Calculated properties

Formula & System & Functional & Remark & Result \\
\hline
tetragonal (P42/nmc) phase of ZrO$_2$ doped with La on 12.5% of cation sites, with 3.12% of the O sites vacant for charge compensation & Zr$_{28}$La$_4$O$_{62}$ SQS supercell, one configuration, matched to the polar phase's (111) plane at +2% biaxial strain, own lowest-energy orientation & r²SCAN & the same calculation in r2SCAN+rVV10 missed its lab check; the tetragonal cell is distorted, and is tetragonal only on average & direction-averaged clamped-strain static permittivity 29.0; static ε^S$_{33}$ in the film frame, fourfold axis at ~55° to the film normal 26.0; lowest principal low-frequency permittivity at constant strain, electronic plus ionic 22.4; middle principal static relative permittivity at fixed strain 30.6; largest principal static ε$_r$ at constant strain 34.1 \\
CsCl-type ZnRh & after r2SCAN structural relaxation & PBEsol + Boltzmann transport with a constant mean free path & not checked against measurements & orbital contribution to the transverse MR ratio (3-axis avg., B·λ = 100 T·nm) 0.22 %; orbital contribution to the transverse MR ratio (3-axis avg., B·λ = 1000 T·nm) 9.2 %; longitudinal orbital MR (three-axis average, field × mean free path = 100 T nm) 0.076 %; longitudinal orbital MR (three-axis average, field × mean free path = 1000 T nm) 1.9 % \\
monoclinic (P21/c) ZrO2 with Co on 9.38% of the cation sites and compensating vacancies on 4.69% of the O sites & stress-free, one quasi-random Zr29Co3O61 cell & HSE06 & - & direction-averaged clamped-strain static permittivity 18.4; lowest principal low-frequency permittivity at constant strain, electronic plus ionic 16.2; middle principal static relative permittivity at fixed strain 19.2; largest principal static ε$_r$ at constant strain 19.8 \\
HfO2/nitrided SiO2 on Si(001) & Si atom (bonded to 4 Si at 2.31 to 2.47 Å; 0.0 Å from the defect's centre; 0.5 Å into the Si from the Si/SiO2 interface at the channel's upper face) at a Si dangling bond (backed by three Si) (charge -1; 0.5 Å into the Si from the Si/SiO2 interface at the channel's upper face) in a stack & r²SCAN ΔSCF on HSE06 geometries & atoms' shifts narrowly missed their lab check; one small model of the interface; the frozen core made Si's shifts 12% too large in test molecules & Si 2p core-level shift relative to the mean binding energy inside defect-free Si -0.92 eV \\